Simulation summary

At the r²SCAN level, a dilute Sn impurity in B20 nickel monosilicide (space group P213, No. 198) shows an E_sol(Sn_Si) of 1.57 eV, a ΔH_sol(Sn on Si site) at saturation of 1.57 eV and a change in supercell volume on replacing one silicon atom with tin of 10.4 Å³.